{"compound": "amorphous InGaZnO_x (In/Ga/Zn molar ratio 10/1/1)", "system": "Zn atom (bonded to 4 O; to 5 O without the defect; 2.27 Å from the defect) at an O vacancy (charge +2; the missing O was bonded to 3 In and 1 Zn; nearest metals Zn at 2.3 Å, In at 2.3 Å, In at 2.4 Å, In at 2.7 Å and Zn at 3.1 Å)", "method": "LAK on r²SCAN geometries", "remark": "such values missed their lab check; a learned potential made the glass", "⁶⁷Zn quadrupole coupling C_Q (eQV_zz/h) [MHz]": 23.4}
{"compound": "elementary reaction chain-C6* → CCCCC* + C* over Rh(111)", "system": "chain-C6: a chain of bare carbon atoms", "method": "rev-vdW-DF2", "breaking C–C bond length in the transition state [Å]": 2.05, "magnitude of the TS imaginary frequency with the slab atoms held fixed [cm^-1]": 373, "Q_ads^TS (Bader, net) [e]": -1.17, "zero-point energy contribution to the forward activation barrier [eV]": -0.04}
{"compound": "gas-phase reaction LuEt3 → LuHEt2 + C2H4", "method": "PBE0-D3(BJ)", "remark": "not checked against measurements", "reaction enthalpy at 298 K [kJ/mol]": 128.5, "ΔS_rxn at 298 K and 1 bar [J/(mol K)]": 160}
{"compound": "atomic bromine on an unsupported MoS2 monolayer", "system": "surface concentration 0.72E14 cm-2", "method": "r²SCAN+rVV10", "adsorbate net charge from Bader analysis [e]": -0.23, "vacuum level shift ΔE_vac due to adsorption [eV]": 0.39, "absolute net spin population of the adsorbate from Hirshfeld analysis [μ_B]": 0.55}
{"compound": "polar orthorhombic (Pca2_1) ZrO2, Si on 6.25% of cation sites, dopants filling adjacent cation planes in turn, planes normal to the polar phase's c axis", "system": "unstrained Zr30Si2O64 supercell", "method": "hybrid DFT (HSE06)", "remark": "not checked against measurements", "average ion-clamped dielectric constant ε_∞": 4.56}
{"compound": "3-atom Cu cluster on the bare, p(2×2)-reconstructed Ge(100) surface with buckled dimers", "system": "lowest-energy structure found, unreacted with the surface", "method": "rev-vdW-DF2", "remark": "the same calculation in r2SCAN+rVV10 missed its lab check; an atom lies within the surface; may include a change of the surface itself", "binding energy per atom relative to isolated adatoms (positive = bound) [eV]": 0.41, "adatom detachment energy (one atom, final state an isolated adatom) [eV]": 0.44}
{"compound": "methylated silica glass (SiCOH) with three Si atoms for every two methyl groups (simulation cell Si27C18O45H54)", "system": "one Ar atom, most favorable site in one cell, center to nearest glass atom 3.14 Å before insertion, shortest contact after insertion 3.19 Å for Ar–H", "method": "r²SCAN on r²SCAN+rVV10 geometries", "remark": "not checked against measurements; the glass is a bond-switching model", "solution energy E_sol (gas-phase reference, negative = bound) [eV]": -0.06}
{"compound": "O vacancy near the amorphous HfO2/amorphous SiO2 interface (model 2)", "system": "1.2 Å into the amorphous SiO2 from interface 1, total charge 0, reaction: Si-Si + a free H atom → Si• + H-Si, or a bridge of H", "method": "RPBE", "remark": "one path at one site in one model; not checked against measurements", "energy of the initial state relative to the neutral site alone and a free H atom [eV]": 0.10, "energy of the transition state relative to the neutral site alone and a free H atom [eV]": 0.25, "energy of the final state relative to the neutral site alone and a free H atom [eV]": -0.41}
{"compound": "amorphous InGaZnO4 of low density (5.24 g/cm³)", "system": "Ga atom (with a share of the trapped electrons; neighbours O at 1.91, 1.93 and 1.94 Å; nearest metal Zn at 2.57 Å; 1.86 Å from the defect) at an O vacancy (charge 0; the missing O was bonded to 1 In, 2 Ga and 1 Zn; nearest metals Zn at 1.7 Å, Ga at 1.8 Å, Ga at 1.9 Å, In at 2.5 Å and Zn at 3.7 Å)", "method": "HSE06 on r²SCAN geometries", "remark": "such values missed their lab check; a learned potential made the glass", "C_Q(⁷¹Ga) [MHz]": -17.8, "asymmetry parameter η of the electric field gradient tensor": 0.69}
{"compound": "3C-SiC", "space_group": "F-43m", "system": "O incorporated on the C sublattice, 3C polytype, charge +1, spin 1/2, about Td symmetry, nucleus: O with 4 Si at 1.99 to 2.02 Å, part of the defect, 1.99 Å from the atom with the most spin", "method": "hybrid DFT (HSE06)", "remark": "the cell is far too small for this state", "a_iso(¹⁷O) [MHz]": -117, "¹⁷O axial hyperfine parameter b with A∥ = a + 2b [MHz]": 0.00, "oxygen-17 quadrupole coupling constant (QCC) [MHz]": 0.00, "Voronoi spin population of the atom [electrons]": 0.020, "local s-channel spin population (PAW-sphere projection) [electrons]": 0.012, "spin-up minus spin-down p occupation in the atom's PAW sphere [electrons]": -0.004}
{"compound": "zincite (ZnO)", "system": "complex formed by a Zn vacancy and a H interstitial defect, charge +1, spin 1, about Cs symmetry, nucleus: Zn with 4 O at 1.94 to 2.01 Å, 2.01 Å from the atom with the most spin, mean of 2 alike, the higher in isotropic coupling's size of 2 such", "method": "DD-PBE0 on HSE06 geometries", "zinc-67 nuclear quadrupole coupling constant (NQCC) [MHz]": 17.7, "Voronoi spin population of the atom [electrons]": 0.006}
{"compound": "reaction of H2O2 with GeCl3–OGeH3 (model compound for GeO2) in water that cleaves the Ge–O linkage but not the reagent's O–O bond", "system": "with 3 extra explicit water molecules and 1 M etchant, via an associative route", "method": "ωB97M-V/SMD//B3LYP-D4", "remark": "this method missed its lab check", "gas-phase electronic contribution to the activation free energy at 25 °C [kJ/mol]": -24.4, "ΔΔG‡_solv (continuum model, 25 °C) [kJ/mol]": 16.1, "zero-point energy contribution to the Gibbs free energy of activation at 25 °C [kJ/mol]": 6.9, "thermal enthalpy term ΔH‡_therm of the Gibbs energy of activation at 25 °C [kJ/mol]": -3.7, "activation entropy term −TΔS‡ at 25 °C [kJ/mol]": 65.0}
{"compound": "gas-phase reaction SiF3(OiPr) → SiF3 + OiPr", "method": "a collision-limit estimate on ωB97M-V//PBE0-D3(BJ)", "remark": "not checked against measurements", "log10 of the upper limit to the high-pressure-limit rate constant (s⁻¹) at 200 °C": -39.7, "log10 of the upper limit to the high-pressure-limit rate constant (s⁻¹) at 300 °C": -29.4, "log10 of the upper limit to the high-pressure-limit rate constant (s⁻¹) at 400 °C": -22.2}
{"compound": "solid C8H22Cl2Ge3N2 (SMILES [CH3][Ge]([CH3])([CH3])[N]1CC[N]([Ge]([CH3])([CH3])[CH3])[Ge]1([Cl])[Cl])", "system": "molecular crystal, space group Pbcn, 4 formula units per primitive cell, hypothetical packing copied from the Si analogue", "method": "rev-vdW-DF2", "D_calc [g/cm3]": 1.762, "length of the shortest crystallographic axis [Å]": 6.781, "middle lattice constant [Å]": 13.625, "longest cell axis length [Å]": 17.752}
{"compound": "gaseous gallium monochloride (GaCl)", "system": "Cl atom (bonded to Ga), molecule in vacuo", "method": "r²SCAN+rVV10", "bond length d(Cl-Ga) [Å]": 2.20}
{"compound": "amorphous indium gallium oxide (In:Ga = 1:1 in atomic ratio) with interstitial oxygen", "system": "at a site where it rests at charge 0 as a peroxide ion, with O bonded to Ga at 1.95 Å, and O bonded to Ga at 1.92 Å, Ga at 1.96 Å, Fermi level at the conduction band minimum, against ½O2", "method": "DFT (r2SCAN)", "remark": "a learned potential made the glass; not checked against measurements, and a related check on crystals missed; one site in one model", "formation energy of the defect in the 0 charge state [eV]": 0.78, "formation energy of the defect in the -2 charge state [eV]": -0.95}
{"compound": "SrTiO3", "space_group": "Pm-3m", "system": "cubic perovskite, (110)[1-10] shear, remaining stress components relaxed", "method": "DFT (r2SCAN)", "remark": "in r2SCAN the structure is unstable, or nearly so, even before it's strained", "bond distance r_Ti–O (bond with the largest elongation, shear strain 38.5%) [Å]": 2.502}
{"compound": "HSO3(1−) (solvent: water)", "system": "singlet, protonated at O; ligand, in any protonation state: sulfite", "method": "ωB97M-V/SMD//B3LYP-D4 with no outer waters", "most negative donor atom charge (IAO) [e]": -1.08, "q_IAO(most positive H) [e]": 0.393}
{"compound": "gas-phase reaction B(OiPr)3 + NH3 → B(NH2)(OiPr)2 + iPrOH", "method": "PBE0-D3(BJ)", "remark": "not checked against measurements; the barrier from the reactants' complex may be much higher", "one-step barrier height in enthalpy at 298 K with respect to the free reactants [kJ/mol]": 97.3, "activation entropy at 298 K and 1 bar for a single step, relative to separated reactants [J/(mol K)]": -157}
{"compound": "monoclinic (P21/c) ZrO2 with Ge on 12.5% of the cation sites", "system": "stress-free, one quasi-random Zr28Ge4O64 cell", "method": "hybrid DFT (HSE06)", "remark": "the monoclinic phase is strongly distorted", "average clamped static dielectric constant": 20.0, "lowest principal low-frequency permittivity at constant strain, electronic plus ionic": 16.3, "intermediate principal static dielectric constant at constant strain": 20.7, "highest principal component of the static clamped-strain permittivity": 22.9}
{"compound": "Mo(N(CH3)2)4 adsorbed on Si-terminated hexagonal MoSi2(10-11)", "method": "rev-vdW-DF2", "zero-point energy change on adsorption (ΔZPE) [eV]": 0.21, "q_ads (Bader) [e]": -0.71, "Δφ on adsorption at 1.78 nm² per adsorbate [eV]": -1.39, "ω_max of the adsorbate (harmonic) [cm^-1]": 3056}
{"compound": "α-cristobalite SiO2(101) with 4.9 Q³ silanols/nm²", "system": "N atom (in C9H24HfN3O3; bonded to 2 C and Hf; one of 3 alike) of the adsorbed product of the step O-Hf(NEtMe)3* + O3 → O-Hf(NEtMe)2(NMeCHMe-OOOH)* (earlier: Hf(NEtMe)4 binds at O-H and loses NEtMe as HNEtMe), areal coverage of 0.61 per square nanometer", "method": "r²SCAN+rVV10", "remark": "the product may have lower forms", "bond length d(N-C) [Å]": 1.45, "bond length d(N-Hf) [Å]": 2.04, "height z (z = 0 at the top heavy atom of the adsorbate-free surface) [Å]": 2.4}
{"compound": "tetragonal (P42/nmc) HfO2 doped with 6.25 at.% Ti (cation basis)", "system": "-3% biaxial strain relative to the polar phase's (111) plane, lowest-energy orientation for this phase, one Hf30Ti2O64 SQS cell", "method": "DFT (r2SCAN)", "remark": "not checked against measurements; the tetragonal cell is distorted, and is tetragonal only on average", "smallest of the three pseudocubic lattice parameters [Å]": 5.074, "intermediate pseudocubic lattice parameter [Å]": 5.090, "longest pseudocubic lattice parameter [Å]": 5.329}
{"compound": "O at the Σ5 (210)[001] symmetric tilt grain boundary in fcc Ir", "system": "interstitial, 3.03 solute atoms per nm²", "method": "PBEsol with spin–orbit coupling + Landauer transport", "remark": "the same calculation in r2SCAN missed its lab check on pure metals' clean boundaries; the solute changed the boundary's structure; may not be converged", "change in specific resistance relative to the clean grain boundary [fΩ m²]": 0.198, "resistance-area product [fΩ m²]": 0.697, "average probability of electron reflection [%]": 57.7, "Landauer conductance divided by cross-sectional area [×10¹⁵ S/m²]": 0.8280}
{"compound": "t-phase Hf0.5Zr0.5O2 (space group P42/nmc)", "system": "0% biaxial strain relative to the polar phase's (111) plane, lowest-energy orientation for this phase, one Hf16Zr16O64 SQS cell", "method": "r²SCAN+rVV10", "average transverse effective charge Z*_T of Hf [e]": 5.32, "average transverse effective charge Z*_T of Zr [e]": 5.40, "average transverse effective charge Z*_T of O [e]": -2.68}
{"compound": "Ti(NH2)F2(ads) → TiF2(ads) + NH2(ads) on mixed-terminated (N/Ti) TiN(100)", "method": "optB88-vdW//rev-vdW-DF2", "remark": "this method puts whole depositions too far uphill", "surface reaction energy ΔE, each adsorbate in its own cell [eV]": 0.98}
{"compound": "W(110) (clean surface)", "system": "reaction [C8H20NSi]* + Hf(NMe2)4 → NMe2* + [C8H20NSi]Hf(NMe2)3* (Hf(NMe2)4 = tetrakis(dimethylamido)hafnium) at a full inhibitor layer of butyl(dimethylamino)dimethylsilane (bound by SiMe2(nBu)(NMe2) → SiC8H20N* + ½ H2; 2.0 per nm²), less one molecule per cell,, 1.48 nm² supercell, gas pressure 10 Pa", "method": "transition-state theory on rev-vdW-DF2//r²SCAN+rVV10", "remark": "not checked against measurements; an unconfirmed saddle; with estimated vibrations", "log10(k/s⁻¹) from the adsorbed state at 250 °C": -11.1}
{"compound": "Ru(0001) (clean surface)", "system": "full inhibitor layer of acetic acid (bound by AcOH → C2H3O2* + ½ H2), 1.57 nm² supercell, coverage of 7.6 molecules/nm²", "method": "r²SCAN+rVV10", "maximum gap diameter in the layer after loss of its most weakly bound molecule [Å]": 2.1, "surface coverage θ from the molecules' van der Waals radii": 0.99, "diameter of the widest gap between adsorbed molecules [Å]": 0.4, "mean vertical distance from the surface to the molecules' topmost atoms [Å]": 4.6}
{"compound": "process MoO(NH2)(OH)(a) → MoO(H2O)(NH)(a) on a β-Mo2N(001) slab terminated by Mo/N", "method": "harmonic transition-state theory on optB88-vdW//rev-vdW-DF2", "remark": "the same calculation in rev-vdW-DF2 missed its lab check on barriers", "log10 k_f(200 °C) in s⁻¹": 0.7, "log10 k_f(300 °C) in s⁻¹": 3.0, "log10 k_f(400 °C) in s⁻¹": 4.6, "log10(k_rev/s⁻¹) at 300 °C": 8.5}
{"compound": "parallel bilayer of CdI2-type PbCl2 on InSe with its upper layer shifted 5/6 of the cell's long diagonal from AbbA AbC stacking", "system": "sites lettered from the bottom, anions in capitals, strained to a common lattice, AbbA BcA is at 1/3", "method": "r²SCAN+rVV10", "remark": "not checked against measurements", "stacking energy ΔE referenced to AbbA BcA [meV per unit cell]": 48.03, "d_int (distance between the layers' facing atomic planes) [Å]": 3.468, "ΔV (top vacuum − bottom vacuum) [mV]": 30.0}
{"compound": "β-Si3N4", "space_group": "P63/m", "system": "C on Si's site next to interstitial H, charge -3, atom: N with 1 C at 1.53 Å and 2 Si at 1.69 to 1.74 Å, 1.5 Å from the defect", "method": "r²SCAN ΔSCF", "remark": "such values missed their lab check", "ΔE_B(N 1s) relative to the same site in the perfect lattice [eV]": -1.31, "ΔE_B(N 1s) relative to the perfect-crystal N site average [eV]": -1.61, "initial-state N 1s binding-energy shift with respect to the corresponding site in the pristine crystal [eV]": -1.15, "final-state relaxation contribution to the N 1s BE shift from the perfect-lattice value at the same site [eV]": -0.16}
{"compound": "gas-phase protolysis Co(tmeda)Cl2 + CH3OH → Co(tmeda)(CH3O)Cl + HCl", "system": "tmeda: tetramethylethylenediamine", "method": "PW6B95-D3(BJ)//ωB97X-D3(BJ)", "remark": "the same calculation in ωB97M-V missed its lab check on transition metals' reaction enthalpies", "enthalpy of reaction at 298 K [kJ/mol]": 95.6}